r²SCAN+rVV10 run on Sr₂Ca₂SbAsO(100) surface [I4mm], Sr₂Ca₂SbAsO-terminated, with Sr₂Ca₂SbAsO beneath finished: work function = 2.96 eV
r2SCAN run on SmZnTl(202̄3) surface [P6₃/mmc], terminated by half a plane of Sm, with Zn beneath finished: work function = 3.47 eV
r2SCAN run on HfCo3B2 [P6/mmm], (0001) surface, ending in 3 Co over HfB2 finished: work function = 4.91 eV
r2SCAN run on TiIrPtAl [I-4m2], (001) surface, ending in half a plane of TiAl over IrPt finished: work function = 3.65 eV
r2SCAN run on SmRu2 [P63/mmc], (10-11) surface, ending in SmRu over Sm finished: work function = 2.87 eV
r2SCAN run on SrLaPd₄(111) surface [F4̄3m], terminated by half a plane of Sr, with 3 Pd beneath finished: work function = 2.38 eV
r2SCAN run on Dy₃Fe₂Si₃(010) surface [Cmcm], terminated by 2 Dy, with 2 Si beneath finished: work function = 2.73 eV
r2SCAN run on Pt₇Cu(100) surface [Fm3̄m], terminated by 4 Pt, with Pt₃Cu beneath finished: work function = 5.73 eV
r²SCAN+rVV10 run on AgCuZnGeTe₄(001) surface [I4̄], terminated by 2 Te, with ZnGe beneath finished: work function = 4.87 eV
r2SCAN run on LaPtZn3 [Cmcm], (001) surface, ending in half a plane of Zn over LaPtZn finished: work function = 4.00 eV
r2SCAN run on VWP4 [Cm], (001) surface, ending in P over V finished: work function = 5.26 eV
r2SCAN run on Co2ZnGa [I4/mmm], (112) surface, ending in Co2ZnGa over Co2ZnGa finished: work function = 4.53 eV
r2SCAN run on ScFe₆Sn₆(0001) surface [P6/mmm], terminated by 2 Sn, with Sn beneath finished: work function = 4.57 eV
r2SCAN run on FeSn2 [I4/mcm], (100) surface, ending in Sn over Fe finished: work function = 4.47 eV
r2SCAN run on Mg₈IrAu₂(100) surface [C2/m], MgAu-terminated, with Mg beneath finished: work function = 4.01 eV
r2SCAN run on La₅Ru₁₉P₁₂(112̄0) surface [P6̄2m], terminated by 2 P, with Ru beneath finished: work function = 3.62 eV
r2SCAN run on Sc₇Ge₂Te₂(001) surface [Imm2], terminated by 2 Sc, with Sc beneath finished: work function = 2.83 eV
r2SCAN run on hexagonal WSi2 [P6222], (10-11) surface, ending in 2 Si over Si finished: work function = 4.91 eV [experiment: WSi2 (I4/mmm): work function = 4.62 eV]
r²SCAN+rVV10 run on La₆SiP₄(100) surface [Cmcm], La₆SiP₄-terminated, with La₆SiP₄ beneath finished: work function = 3.01 eV
r2SCAN run on Eu₂Cu(SO₄)₂(TeO₃)₂(011) surface [P1̄], terminated by half a plane of O, with O, half a plane of S, O, half a plane of O and Eu beneath finished: work function = 8.38 eV
r2SCAN run on perovskite-type ScRh₃B(111) surface, terminated by half a plane of B, with ScRh₃ beneath finished: work function = 4.81 eV
r2SCAN run on Sr₄RhTaO₈(021) surface [Cmmm], terminated by half a plane of Rh, with O beneath finished: work function = 3.86 eV
r2SCAN run on SrMgSi₂(100) surface [Pnma], Si-terminated, with Sr beneath finished: work function = 3.94 eV
r2SCAN run on W₃Al₈(312̄) surface [C2/m], W₃Al₈-terminated, with W₃Al₈ beneath finished: work function = 4.58 eV
r2SCAN run on hexagonal zirconium monoxide(101̄1) surface [P6̄2m], O-terminated, with Zr beneath finished: work function = 3.14 eV
r2SCAN run on HfZrCN(101̄1) surface [R3m], terminated by half a plane of N, with Hf beneath finished: work function = 3.67 eV
r2SCAN run on Sc₄RuPt₃(001) surface [P4/mmm], Sc-terminated, with Ru beneath finished: work function = 2.98 eV
r2SCAN run on EuAl2 [Fd-3m], (100) surface, ending in 2 Al over Eu finished: work function = 3.84 eV
r2SCAN run on Ba₂Ir₂InSn₃(010) surface [Cm], Ba₂Ir₂InSn₃-terminated, with Ba₂Ir₂InSn₃ beneath finished: work function = 3.73 eV
r2SCAN run on TbPt₂Si(010) surface [Pnma], terminated by half a plane of Pt, with Pt beneath finished: work function = 4.52 eV
r2SCAN run on ZnWN₂(101̄0) surface [P6₃mc], ZnWN₂-terminated, with ZnWN₂ beneath finished: work function = 4.74 eV
r2SCAN run on GaTi₃N₂(101̄0) surface [P6₃/mmc], terminated by 0.5 Ga (out of GaTi), with Ti (out of TiN), N (out of TiN), Ga₀.₅Ti (out of GaTi) and TiN beneath finished: work function = 3.56 eV